L10 PtZn (P4/mmm) was studied in r2SCAN, where its absorption of a small sphere in water (400 to 700 nm) equals 20 μm²/μm³ and its absorption of a small sphere in water (700 to 1350 nm) equals 6.0 μm²/μm³.
Within r2SCAN, Sc4NiIr2Zn (R-3m, #166) is found to have an absorption of a small sphere in water (400 to 700 nm) of 19 μm²/μm³ and an absorption of a small sphere in water (700 to 1350 nm) of 7.3 μm²/μm³.
Within r2SCAN, Sc3Zr2N4 (R-3m, #166) is found to have an absorption of a small sphere in water (400 to 700 nm) of 38 μm²/μm³ and an absorption of a small sphere in water (700 to 1350 nm) of 5.9 μm²/μm³.
Within r2SCAN, Ni4AlSi (Pmc21, #26) is found to have an absorption of a small sphere in water (400 to 700 nm) of 22 μm²/μm³ and an absorption of a small sphere in water (700 to 1350 nm) of 4.6 μm²/μm³.
Mg6RhBi2 (Immm, #71) was studied in r2SCAN+rVV10, where its absorption of a small sphere in water (400 to 700 nm) equals 13 μm²/μm³ and its absorption of a small sphere in water (700 to 1350 nm) equals 9.5 μm²/μm³.
Y4AuSeS2 (P2/m, #10) was studied in r2SCAN, where its absorption of a small sphere in water (400 to 700 nm) equals 32 μm²/μm³ and its absorption of a small sphere in water (700 to 1350 nm) equals 9.4 μm²/μm³.
LaPd5Sn2 (Immm, #71) was studied in r2SCAN, where its absorption of a small sphere in water (400 to 700 nm) equals 16 μm²/μm³ and its absorption of a small sphere in water (700 to 1350 nm) equals 6.5 μm²/μm³.
RhZn2 (Pnma) was studied in r2SCAN, where its absorption of a small sphere in water (400 to 700 nm) equals 19 μm²/μm³ and its absorption of a small sphere in water (700 to 1350 nm) equals 5.6 μm²/μm³.
LaAuAl3 (I4mm, #107) was studied in r2SCAN, where its absorption of a small sphere in water (400 to 700 nm) equals 14 μm²/μm³ and its absorption of a small sphere in water (700 to 1350 nm) equals 4.4 μm²/μm³.
FeSi2 (P4/mmm) was studied in r2SCAN, where its absorption of a small sphere in water (400 to 700 nm) equals 8.2 μm²/μm³ and its absorption of a small sphere in water (700 to 1350 nm) equals 4.9 μm²/μm³.
Within r2SCAN, NiIr8 (I4/mmm, #139) is found to have an absorption of a small sphere in water (400 to 700 nm) of 7.3 μm²/μm³ and an absorption of a small sphere in water (700 to 1350 nm) of 1.8 μm²/μm³.
Within r2SCAN, MgPd8P2 (C2/m, #12) is found to have an absorption of a small sphere in water (400 to 700 nm) of 20 μm²/μm³ and an absorption of a small sphere in water (700 to 1350 nm) of 5.5 μm²/μm³.
IrGe2 (Cmce, #64) was studied in r2SCAN, where its absorption of a small sphere in water (400 to 700 nm) equals 14 μm²/μm³ and its absorption of a small sphere in water (700 to 1350 nm) equals 6.1 μm²/μm³.
Sr3Ag3Au8 (Immm, #71) was studied in r2SCAN, where its absorption of a small sphere in water (400 to 700 nm) equals 30 μm²/μm³ and its absorption of a small sphere in water (700 to 1350 nm) equals 5.1 μm²/μm³.
Within r2SCAN+rVV10, Ba8Bi4O3 (I4/mmm, #139) is found to have an absorption of a small sphere in water (400 to 700 nm) of 8.6 μm²/μm³ and an absorption of a small sphere in water (700 to 1350 nm) of 11 μm²/μm³.
Nb3AuSn (P21/m, #11) was studied in r2SCAN, where its absorption of a small sphere in water (400 to 700 nm) equals 11 μm²/μm³ and its absorption of a small sphere in water (700 to 1350 nm) equals 3.7 μm²/μm³.
TiBi (P4/nmm) was studied in r2SCAN+rVV10, where its absorption of a small sphere in water (400 to 700 nm) equals 13 μm²/μm³ and its absorption of a small sphere in water (700 to 1350 nm) equals 5.3 μm²/μm³.
Ta5W (C2/m, #12) was studied in r2SCAN, where its absorption of a small sphere in water (400 to 700 nm) equals 15 μm²/μm³ and its absorption of a small sphere in water (700 to 1350 nm) equals 5.5 μm²/μm³.
Within r2SCAN, Ni4Si (I4/m, #87) is found to have an absorption of a small sphere in water (400 to 700 nm) of 21 μm²/μm³ and an absorption of a small sphere in water (700 to 1350 nm) of 4.1 μm²/μm³.
Within r2SCAN, MnPdAl2 (P4/mmm) is found to have an absorption of a small sphere in water (400 to 700 nm) of 19 μm²/μm³ and an absorption of a small sphere in water (700 to 1350 nm) of 8.5 μm²/μm³.
Ca2AlSi2 (P4/mbm, #127) was studied in r2SCAN, where its absorption of a small sphere in water (400 to 700 nm) equals 13 μm²/μm³ and its absorption of a small sphere in water (700 to 1350 nm) equals 6.5 μm²/μm³.
Within r2SCAN, MnCu2Zn (Fm-3m, #225) is found to have an absorption of a small sphere in water (400 to 700 nm) of 31 μm²/μm³ and an absorption of a small sphere in water (700 to 1350 nm) of 2.4 μm²/μm³.
YbCdSn (P-62m) was studied in r2SCAN, where its absorption of a small sphere in water (400 to 700 nm) equals 11 μm²/μm³ and its absorption of a small sphere in water (700 to 1350 nm) equals 3.0 μm²/μm³.
Within r2SCAN, LiAcPt2In (I-4m2, #119) is found to have an absorption of a small sphere in water (400 to 700 nm) of 22 μm²/μm³ and an absorption of a small sphere in water (700 to 1350 nm) of 4.9 μm²/μm³.
SrMgTiPt2 (I-4m2) was studied in r2SCAN, where its absorption of a small sphere in water (400 to 700 nm) equals 17 μm²/μm³ and its absorption of a small sphere in water (700 to 1350 nm) equals 6.7 μm²/μm³.
Within r2SCAN, Ba3Rh7Si2 (R-3m) is found to have an absorption of a small sphere in water (400 to 700 nm) of 18 μm²/μm³ and an absorption of a small sphere in water (700 to 1350 nm) of 4.8 μm²/μm³.
Mg2Pd3Zn2 (Cmmm, #65) was studied in r2SCAN, where its absorption of a small sphere in water (400 to 700 nm) equals 26 μm²/μm³ and its absorption of a small sphere in water (700 to 1350 nm) equals 3.5 μm²/μm³.
Co7Pt (Fm-3m) was studied in r2SCAN, where its absorption of a small sphere in water (400 to 700 nm) equals 13 μm²/μm³ and its absorption of a small sphere in water (700 to 1350 nm) equals 3.4 μm²/μm³.
Within r2SCAN, Ba2Au6GaSi2 (R-3m, #166) is found to have an absorption of a small sphere in water (400 to 700 nm) of 25 μm²/μm³ and an absorption of a small sphere in water (700 to 1350 nm) of 6.1 μm²/μm³.
Pd2Cu2Al3 (R-3m, #166) was studied in r2SCAN, where its absorption of a small sphere in water (400 to 700 nm) equals 26 μm²/μm³ and its absorption of a small sphere in water (700 to 1350 nm) equals 3.3 μm²/μm³.
Within r2SCAN, MgFe2Rh4Al (P4/mmm, #123) is found to have an absorption of a small sphere in water (400 to 700 nm) of 10 μm²/μm³ and an absorption of a small sphere in water (700 to 1350 nm) of 3.0 μm²/μm³.
Pd4CuSn (C2/m, #12) was studied in r2SCAN, where its absorption of a small sphere in water (400 to 700 nm) equals 23 μm²/μm³ and its absorption of a small sphere in water (700 to 1350 nm) equals 5.0 μm²/μm³.